First-principles data

DFT (PBEsol) predicts that the Ga1 Pt1 Sr1 (11-20) surface (space group P-6m2) (d_slab = 4.3 Å) has a workfunction of 3.1 eV.
hybrid DFT (HSE06) gives a neutral V_Sn center in La3 Pt2 Rh1 Sn3 (space group P31m) (vs. pure elements, 27 atoms/cell) (remark: doubtful: it includes the strain energy of another functional's geometry) an E_f of 2.7 eV.
r²SCAN+D3(BJ)-ATM predicts that the As1 La2 Sb1 (110) surface (space group P4/mmm) (d_slab = 12.6 Å) has a workfunction of 3.9 eV.
DFT (PBEsol) predicts that the Ba1 Fe1 P1 (100) surface (space group P4/nmm) (d_slab = 17.1 Å) has a workfunction of 2.8 eV.